First-principles data

| crystal | symmetry | case | theory | remark | result |
|---|---|---|---|---|---|
| Ga4AlP5 | Cm | +1% biaxial strain in the (001) plane | GFN1-xTB (tight binding) | - | elastic strain energy 1.701 meV/atom; mean in-plane stress (negative in compression) 1.212 GPa |
| SnCSi2O8 | C2 | -2.25% biaxial strain in the (001) plane, other dimensions held | PBEsol0 | doubtful: it includes the strain energy of another functional's geometry | elastic strain energy -4.527 meV/atom |